Simulation summary

| Crystal | System | Method | Remark | Isotropic ²⁹Si hyperfine parameter A_iso [MHz] | Anisotropic ²⁹Si hyperfine constant b (A∥ = a + 2b) [MHz] |
|---|---|---|---|---|---|
| Si (silicon) | interstitial fluorine atom neighboring an interstitial carbon atom, charge 0, spin 1/2, about Cs symmetry, nucleus: Si with 1 C at 1.85 Å and 3 Si at 2.34 to 2.46 Å, 1.85 Å from the atom with the most spin | DD-PBE0 on HSE06 geometries | sensitive to the k-mesh; the isotropic part lacks core polarization | 25.6 | -0.19 |